CsMgInAs$_{2}$ (#12) | HSE06 | calculated E$_{gap}$: 1.35 eV